Formula; Symmetry; Case; Functional; Remark; Result
CuNbO3; R-3c; -; GGA-PBE; doubtful; hole conductivity effective mass (directional harmonic mean) 2.344 m_e
BaSrF4; P4/mmm; -; GGA-PBE; doubtful; hole conductivity effective mass (directional harmonic mean) 3.188 m_e
Al2PAs; No. 156; -4.5% biaxial strain in the (11-20) plane; PBE+D3(BJ)-ATM; -; hole conductivity effective mass (directional harmonic mean) 0.403 m_e
Pb6W2O10Br3Cl; No. 38; +2% uniaxial strain along [001], other dimensions held; GGA-PBE; -; "hole conductivity effective mass (directional harmonic mean) 0.979 m_e; elastic strain energy 0.687 meV/atom; uniaxial stress (tension positive) 0.764 GPa"
Rb2LiLuCl6; R-3m; -; r²SCAN; -; hole conductivity effective mass (directional harmonic mean) 1.694 m_e
K2Sn2AsSb; P3m1; -2% uniaxial strain along [1-100]; GGA-PBE; doubtful: the gap is so narrow that the bands may be inverted; hole conductivity effective mass (directional harmonic mean) 0.350 m_e
calcium lanthanum tantalum oxide (Ca2LaTaO6); No. 87; -; RPBE; doubtful; hole conductivity effective mass (directional harmonic mean) 1.566 m_e
WAs2O7; P21/c; -; LDA; -; hole conductivity effective mass (directional harmonic mean) 2.013 m_e